Compound, Functional, Remark, Result
amorphous Ge₅₀S₃₅Te₁₅, r2SCAN+rVV10, a learned potential made the glass, mass density 4.33 g/cm³
"amorphous Al₂O₃-SiO₂-La₂O₃ (35.3 mol% Al₂O₃ and 8.6 mol% La₂O₃, balance SiO₂)", a learned potential, -, mass density 3.076 g/cm³; atomic density (N) 73.462 atoms/nm³; mean cationic coordination number 4.514